r²SCAN+rVV10 gives polar o-HfO2 co-doped on the cation sublattice with Ca (6.25%) and Ta (12.5%) (stress-free, one quasi-random Hf26Ta4Ca2O64 cell) a Q_Bader(Ta), mean of 3.04 e, a Q_Bader(Hf), mean of 2.73 e, a Q_Bader(Ca), mean of 1.58 e and a Q_Bader(O), mean of -1.35 e. r²SCAN+rVV10 predicts that Hf0.5Zr0.5O2 with the monoclinic P21/c structure and dual cation substitution by Ca (6.25%) and Ta (12.5%) (stress-free, one quasi-random Hf13Zr13Ta4Ca2O64 cell) has a Q_Bader(Ta), mean of 3.02 e, a Q_Bader(Hf), mean of 2.72 e, a Q_Bader(Zr), mean of 2.68 e, a Q_Bader(Ca), mean of 1.58 e and a Q_Bader(O), mean of -1.34 e. r²SCAN+rVV10 predicts that polar o-Hf0.5Zr0.5O2 co-doped on the cation sublattice with Sr (6.25%) and Ta (12.5%) (stress-free, one quasi-random Hf13Zr13Ta4Sr2O64 cell) has a Q_Bader(Ta), mean of 3.03 e, a Q_Bader(Hf), mean of 2.73 e, a Q_Bader(Zr), mean of 2.69 e, a Q_Bader(Sr), mean of 1.59 e and a Q_Bader(O), mean of -1.34 e.